At the r²SCAN-D4//ωB97X-D3(BJ) level, the gas-phase dissociative ionization e⁻ + H2NCH2CH2NH2 → CH2NH2⁺ + CH2NH2 + 2 e⁻ (parent molecule: ethylenediamine) shows a thermochemical threshold E<sub>th</sub>(0 K) of 9.27 eV.
According to LAK on r²SCAN geometries, an O atom (bonded to 3 In and 1 Zn; 2.51 Å from the defect) at interstitial H (charge -1; as a hydroxyl; nearest metals In at 2.6 Å, In at 2.6 Å, Zn at 2.7 Å, In at 2.7 Å and In at 2.9 Å) in amorphous InZnO_x (In/Zn = 1/1) (remark: such values missed their lab check; a learned potential made the glass; it may ionize in a larger cell; metals trap two of the electrons, and in HSE06 such forms are almost never as stable as charge +1) has a ¹⁷O quadrupole coupling constant (C_Q) of 2.44 MHz.
At the HISS level, Zn on Si's site next to interstitial Li in diamond cubic Si in Fd-3m (net spin 1 μB at charge 0 and 0 μB at charge -1) (remark: such values missed their lab check) shows a luminescence band width at 0 K for capture of an electron by the defect with charge 0 of 0.18 eV.
According to HSE06 ΔSCF on r²SCAN geometries, an In atom (with a share of the trapped electrons; neighbours O at 2.10, 2.24 and 2.25 Å; nearest metal Zn at 3.02 Å; 3.65 Å from the defect) at interstitial H (charge -1; as a hydroxyl; nearest metals Zn at 2.2 Å, Zn at 2.3 Å, In at 2.5 Å, In at 2.6 Å and In at 2.7 Å) in non-crystalline InGaZnO<sub>4</sub> formed by cooling at 270 kelvin per picosecond (remark: not checked against measurements; a learned potential made the glass; metals trap two of the electrons, and in HSE06 such forms are almost never as stable as charge +1; includes a lasting rearrangement of the glass; without the cell's charged background, about 0.2 eV higher per unit of positive charge) has an In 3d core-level binding energy shift relative to the In average in the defect-free film of -0.41 eV.
According to LAK on r²SCAN geometries, an O atom (bonded to 2 In and 1 Zn; 2.41 Å from the defect) at interstitial H (charge -1; as a hydroxyl; nearest metals In at 2.6 Å, In at 2.6 Å, Ga at 2.7 Å, Zn at 2.8 Å and In at 3.1 Å) in amorphous In-Ga-Zn oxide (In:Ga:Zn = 3:1:2) (remark: such values missed their lab check; a learned potential made the glass; it may ionize in a larger cell; metals trap two of the electrons, and in HSE06 such forms are almost never as stable as charge +1) has a ¹⁷O quadrupole coupling constant (C_Q) of 2.71 MHz.
At the r²SCAN level, a Ga atom (bonded to 4 O; 2.46 Å from the defect) at interstitial H (charge -1; as H on metal; nearest metals Zn at 1.7 Å, Zn at 1.8 Å, Ga at 2.5 Å, Zn at 3.1 Å and Ga at 3.3 Å) in amorphous GaZnO_x (Ga/Zn = 1/1) (remark: not checked against measurements; a learned potential made the glass; usually not the lowest form at this charge; without the cell's charged background, about 0.2 eV higher per unit of positive charge; with the core hole its sign may differ) shows a ΔE<sub>B</sub>(Ga 1s, initial state) with respect to the pristine-film Ga average of 0.09 eV and a defect-induced initial-state shift in the Ga 1s binding energy of the same atom of -0.10 eV.
According to harmonic transition-state theory on optB88-vdW//rev-vdW-DF2, Si<sub>2</sub>H<sub>6</sub>* → 2 SiH<sub>3</sub>* on Cl-precovered Rh(111) (6.0 Cl/nm²) (in-plane cell area 1.01 nm²) (remark: the same calculation in rev-vdW-DF2 missed its lab check on clean surfaces' barriers; a bond is so stretched that an adsorbate may be little more than its pieces; an adsorbed state may be short-lived; the path may rise further; only an estimate, as no saddle converged; further bonds break past the saddle) has a log10(k<sub>rev</sub>/s⁻¹) at 300 °C, per site at unit coverages of -11.8.
At the r²SCAN-D4//ωB97X-D3(BJ) level, the gas-phase dissociative electron attachment e⁻ + ZrMe(OMe) → Zr(OMe)⁻ + CH3 (remark: not checked against measurements; a ground state's spin is unsure) shows a thermochemical threshold E<sub>th</sub>(0 K) of 2.35 eV.
At the r²SCAN+rVV10 level, the reaction La-O + H2O → La-OH + H-O of one molecule with one La-O bond in amorphous La2Si2O7 (lowest found in a search over such bonds) (remark: this method missed its lab check on reaction energies; a learned potential made the glass; the search is unsure in glasses with a metal; the attacked bond doesn't fully break) shows a Δ<sub>r</sub>E relative to the infinitely separated molecule and glass, negative if exoergic of -1.95 eV.
At the r²SCAN level, an In atom (neighbours O at 2.10, 2.13, 2.15, 2.21 and 2.38 Å; nearest metal Zn at 3.00 Å; 2.2 Å from the defect) at an O vacancy (charge +1; the missing O was bonded to 1 In and 2 Zn; nearest metals Zn at 1.7 Å, Zn at 2.2 Å, In at 2.2 Å, Zn at 2.8 Å and In at 3.2 Å) in amorphous 1:1:2 indium-gallium-zinc oxide (remark: a learned potential made the glass; it may ionize in a larger cell; this form is never the stable one in HSE06) shows a local s spin magnetization inside the PAW sphere of 0.023 electrons, an atomic p spin population (PAW sphere) of 0.015 electrons and a d spin density integrated over the atom's PAW sphere of 0.006 electrons.
According to r²SCAN+rVV10 on rescaled rev-vdW-DF2 geometries, substitutional Mn at a site 2.5 Å below the Cu(110) surface (remark: the same calculation in rev-vdW-DF2 missed its lab check on pure metals) has a substitution energy E<sub>sub</sub> (references: gas-phase Mn atom, bulk solid Cu) of -3.41 eV and an energy change on moving the impurity to this site from an equivalent site 3.7 Å below the surface of -0.12 eV.
At the r²SCAN level, an O atom (bonded to 2 In and 2 Zn at 2.02 to 2.26 Å) in amorphous In-Ga-Zn oxide (In:Ga:Zn = 1:1:4) (defect-free, quenched sample 1) (remark: such values missed their lab check; a learned potential made the glass) shows a ¹⁷O quadrupole coupling constant (C_Q) of 4.11 MHz and a η (EFG) of 0.24.
At the GGA-PBEsol level, Se on As's site in zinc-blende InAs in F-43m (charge +1) (remark: the host's gap nearly or wholly closes in this functional) shows a stretching force constant between selenium and each of its 4 nearest indium atoms of 2.7 eV/Å².
At the r²SCAN with spin–orbit coupling level, Li2Pd in P6/mmm (remark: not checked against measurements; the lattice has imaginary phonons at 295 K in one or more functionals) shows a G/A (ballistic) across (0001) of 0.829 ×10¹⁵ S/m², a G/A (ballistic) across (10-10) of 0.412 ×10¹⁵ S/m², a G/A (ballistic) across (11-20) of 0.398 ×10¹⁵ S/m², a G/A (ballistic) across (10-11) of 0.715 ×10¹⁵ S/m² and a direction-averaged specific Sharvin conductance of 0.586 ×10¹⁵ S/m².
According to BEEF-vdW on rev-vdW-DF2 geometries, an ordered monolayer of the amine C6H7N (R-NH2 → RNH2*, R = phenyl) on unmodified ruthenium (0001) (3.97 molecules per square nanometre, with 2 in the computational cell) (remark: this kind of calculation missed its lab check; such changes were mostly too negative) has a work function shift relative to the uncoated surface of -2.16 eV.
According to r²SCAN, one F atom replacing one O atom in amorphous In-Ga-Zn oxide (In:Ga:Zn atomic ratio 10:1:1) (Fermi level at the CB minimum, reservoirs ½F<sub>2</sub> and ½O<sub>2</sub>) (remark: a learned potential made the glass; not checked against measurements; the sites that gave a value needn't be typical; some sites trap no further electrons; some of its traps are shallow in r2SCAN, and may ionise in a larger cell) has a site-to-site standard deviation of the formation energy in charge state -1 of 0.95 eV.
At the PBEsol + Landauer transport level, the Σ83 (119)[1-10] symmetric tilt grain boundary in fcc Ir (remark: the same calculation in r2SCAN missed its lab check) shows an area-normalized resistance of 0.567 fΩ m², a mean electron reflection probability of 53.7 % and a Landauer G/A of 0.9472 ×10¹⁵ S/m².
According to CCSD(T)//ωB97X-D3(BJ), gaseous BH (name: boron monohydride) has a vertical IE of 9.78 eV and an adiabatic ionization potential of 9.78 eV.
According to rev-vdW-DF2, bond scission in SiBr<sub>2</sub>N(CH<sub>3</sub>)<sub>2</sub>* yielding SiBrN(CH<sub>3</sub>)<sub>2</sub>* + Br* on hexagonal MoSi<sub>2</sub>(10-11) terminated by Si atoms has a transition-state Si–Br bond length for the bond being broken of 2.86 Å, a ν<sub>imag</sub> of the transition state (magnitude, slab frozen) of 75 cm-1, a net Bader charge of the adsorbate at the transition state of -0.62 e and a zero-point energy correction to the forward activation energy of -0.02 eV.
According to scalar-relativistic PBE0, a neutral Y atom interacting with a neutral Mo atom in vacuum (lowest-energy state found, classical scattering from the repulsive branch, as a function of c.m. collision energy) (remark: not checked against measurements) has a σ<sub>MT</sub>(E = 100 eV) of 4.63 Å², a σ<sub>MT</sub>(E = 300 eV) of 3.04 Å², a σ<sub>MT</sub>(E = 1000 eV) of 1.69 Å² and a σ<sub>MT</sub>(E = 3000 eV) of 0.878 Å².
According to LAK with a full core hole on r²SCAN geometries, an O atom (neighbours Zn at 1.91 Å (which has 4 O), Zn at 2.03 Å (5 O), In at 2.16 Å (6 O), Zn at 2.28 Å (5 O)) in amorphous In-Ga-Zn oxide (In:Ga:Zn = 3:1:1) (defect-free, quenched sample 1, 1 eV broadening, energy scale calibrated to ZnO's measured peak) (remark: not checked against measurements; a learned potential made the glass) has an absolute height of the 1st of 4 peaks in the oxygen K-edge absorption spectrum of 1.03 Mb, an oxygen K-edge photoabsorption cross section at peak 2 of 4 of 0.78 Mb, an O K-edge XANES peak cross-section (peak 3 of 4) of 0.48 Mb and an absolute height of the 4th of 4 oxygen K-edge XAS peaks of 0.40 Mb.
According to transition-state theory on RPBE//r²SCAN+rVV10, the etch step (*O)3SiH + HF(g) + HF(g) → (*O)3SiF + HF(g) + H2(g) (HF replacing H, with a second HF as the proton's relay) on α-cristobalite SiO2(101) with 4.9 Si-H per nm² (simulation cell of 1.63 nm²) (remark: r2SCAN+rVV10 missed its lab check on barriers) has a log10 of the forward rate constant (s⁻¹) at 25 °C, starting from the adsorbed reactant of -11.9.
At the r²SCAN+rVV10//rev-vdW-DF2 level, γ-zirconium monohydride in P4<sub>2</sub>/mmc (remark: not checked against measurements) shows an enthalpy of formation at 298 K from solid Zr and H<sub>2</sub> gas at 1 bar (harmonic approximation) of -0.484 eV/atom.
According to r²SCAN + Boltzmann transport with a constant mean free path, orthorhombic Lu<sub>2</sub>Ni<sub>2</sub>In in Cmmm (r2SCAN-optimized geometry with lattice parameters c < a < b) (remark: not checked against measurements) has a Δρ<sub>⊥</sub>/ρ<sub>0</sub> (orbital, averaged over three axes, Bλ = 100 T·nm) of 2.0 %, a Δρ<sub>⊥</sub>/ρ<sub>0</sub> (orbital, averaged over three axes, Bλ = 1000 T·nm) of 48 %, a longitudinal orbital MR ratio [ρ(B) − ρ(0)]/ρ(0) at Bℓ = 100 T nm, three-axis mean of 0.76 % and a longitudinal orbital MR ratio [ρ(B) − ρ(0)]/ρ(0) at Bℓ = 1000 T nm, three-axis mean of 15 %.
According to HSE, the F-N pair (F<sub>O</sub>–N<sub>i</sub>) in monoclinic hafnium dioxide in P2<sub>1</sub>/c (charge +1, spin 1/2, on the O site with 3 Hf at a mean 2.08 Å, about C1 symmetry, nucleus: Hf with 7 O at 2.07 to 2.29 Å and 1 N at 2.27 Å, 2.27 Å from the atom with the most spin) (remark: this charge is never the stable one; the isotropic part lacks core polarization) has a principal component of A(¹⁷⁷Hf) with the smallest absolute value of -11.6 MHz, a ¹⁷⁷Hf principal hyperfine coupling constant (middle by magnitude) of -11.9 MHz and a ¹⁷⁷Hf HFC principal value A<sub>ii</sub> (greatest in magnitude) of -12.6 MHz.
According to r²SCAN+rVV10, atomic H adsorbed on bare Si0.5Ge0.5(100), with buckled dimers (p(2×2)) (coverage of 0.82 nm⁻²) (remark: one random arrangement of the alloy) has an adsorbate charge state from Bader charge analysis (net charge, electron gain negative) of -0.67 e, an adsorption-induced vacuum level shift of -0.03 eV and an absolute Hirshfeld spin moment of the adsorbate of 0.00 μB.
According to HSE, free-standing InSe monolayer with In at the Se site (remark: not checked against measurements) has a formation energy in the 0 charge state from solid In and solid Se of 3.23 eV, a formation energy of the neutral defect under In-rich conditions of 1.94 eV and a formation energy of the neutral defect under Se-rich conditions of 4.52 eV.
According to r²SCAN, Ta_Hf in the TaC(001)/m-HfO<sub>2</sub>(001)/TaC(001) stack (3.3 Å from the electrode's outer plane at interface 1, in the monoclinic HfO2, at a site bonded to 1 C + 5 O, 7.5×10¹³ per cm²) (remark: one site in one model; the defect moves or rebonds away from this site; includes another atom's leaving its site) has a Bader electron transfer from the defect to the electrode of 0.72, a shortest interatomic distance from the Ta atom to a bonded neighbor, C of 1.92 Å and a net atomic charge of Ta from Bader analysis of 2.63 e.
According to HSE, a Si₂Ge≡Si• centre near the HfO<sub>2</sub>/SiO<sub>2</sub>/Si<sub>0.5</sub>Ge<sub>0.5</sub>(001) interface, Si<sub>0.5</sub>Ge<sub>0.5</sub> pseudomorphically strained to Si (0.6 Å beneath interface 1 in Si<sub>0.5</sub>Ge<sub>0.5</sub>, upper (001) Si<sub>0.5</sub>Ge<sub>0.5</sub>–SiO<sub>2</sub> interface) (remark: one site in one model; this method failed its lab check on Si and SiC) has an effective correlation energy U for defect charge q = 0 of 0.51 eV.
According to LDA, (La, Al) co-substituted perovskite SrTiO<sub>3</sub> (1 La on Sr sites and 1 Al on Ti sites per 4 formula units) (lowest arrangement found, (111) film clamped to the lattice of SrRuO3, space group P1, pseudocubic axes a ≤ b ≤ c, single domain at 0 K and fixed strain) (remark: the same calculation in r2SCAN+rVV10 missed its lab check; functionals disagree on how polar it is; for one orientation of the dopants; the cell is polar, so this may be a frozen ferroelectric's response; omits the quantum motion that keeps real SrTiO3 non-polar) has an out-of-plane dielectric constant between fields of ±1 MV/cm of 98.1, an induced out-of-plane polarisation at a field of 1 MV/cm, in the stiffer sense of 7.43 μC cm⁻² and a dielectric energy storage density under 1 MV/cm perpendicular to the film for the stiffer field sign of 3.44 J/cm³.
At the HSE06 on r²SCAN+rVV10 geometries level, the 4-layer hexagonal (4H) form of DyAlO<sub>3</sub> (no external stress) (remark: not checked against measurements; the 4H hexagonal cell's phonons weren't tested) shows an energy with the perovskite phase taken as zero of 527.0 meV per formula unit.
At the RPBE//rev-vdW-DF2 level, the CoCl<sub>2</sub> + H → CoCl + HCl reaction with all species adsorbed on Co/Si-terminated CoSi<sub>2</sub>(110) shows an activation energy E<sub>a</sub> (reference: reactants adsorbed separately) of 1.25 eV.